Calculated properties

r²SCAN+rVV10 run on tetragonal Au2Ca2SeTeF2 (P4mm) finished: mh* (harmonic average over directions) = 0.823 m_0
r²SCAN+D4 run on CuZn2AlTe4 (I-42m) finished: mh* (harmonic average over directions) = 0.320 m_0
AM05 run on monoclinic HfCd3Mg3O8 (C2/m) (remark: doubtful) finished: mh* (harmonic average over directions) = 0.772 m_0
rVV10 run on trigonal Sn3HfSSe7 (P3m1) finished: mh* (harmonic average over directions) = 0.561 m_0, Voigt–Reuss–Hill shear modulus = 18.52 GPa, Hill Young's modulus EH = 47.16 GPa, elastic stiffness coefficient c11 = 100.0 GPa, elastic stiffness coefficient c12 = 27.41 GPa
r²SCAN+D3(BJ) run on monoclinic Re2WS2Se4 (Cm) (remark: doubtful: the gap is so narrow that the bands may be inverted) finished: mh* (harmonic average over directions) = 1.453 m_0
DFT-PBEsol run on trigonal ordered CaZnS1.25Se0.75 (P3m1) finished: mh* (harmonic average over directions) = 0.500 m_0
TASK run on tetragonal W2BiAuO8 (I-4) (remark: doubtful) finished: mh* (harmonic average over directions) = 5.748 m_0
DFT (r2SCAN) run on monoclinic Pb3CdSe2STe (Cm) (remark: doubtful) finished: mh* (harmonic average over directions) = 0.624 m_0
DFT (r2SCAN) run on InAl5P6 (P3m1) finished: mh* (harmonic average over directions) = 0.413 m_0
BEEF-vdW run on tetragonal ordered KAl0.5Ga0.5Te2 (I-42m) finished: mh* (harmonic average over directions) = 0.654 m_0, Voigt–Reuss–Hill shear modulus = 11.72 GPa, Hill Young's modulus EH = 29.16 GPa, elastic stiffness coefficient c11 = 30.13 GPa, elastic stiffness coefficient c12 = 12.92 GPa
DFT (r2SCAN) run on triclinic ZnAu2GeTe2Se2 (P1) finished: mh* (harmonic average over directions) = 0.525 m_0
SCAN run on rhombohedral Au3Rb2CsP2 (R-3m) finished: mh* (harmonic average over directions) = 0.621 m_0
DFT (r2SCAN) run on orthorhombic InLuCsF7 (Amm2) (remark: doubtful) finished: mh* (harmonic average over directions) = 6.153 m_0
DFT-PBEsol run on tetragonal ordered InP0.8As0.2 (I-4) finished: mh* (harmonic average over directions) = 0.079 m_0, Voigt–Reuss–Hill shear modulus = 31.12 GPa, Hill Young's modulus EH = 80.43 GPa, elastic stiffness coefficient c11 = 99.14 GPa, elastic stiffness coefficient c12 = 43.34 GPa
DFT (LDA) run on tetragonal YSrNO (P4/mmm) finished: mh* (harmonic average over directions) = 0.184 m_0
DFT (r2SCAN) run on trigonal Ba3SSe2 (P-3m1) finished: mh* (harmonic average over directions) = 0.571 m_0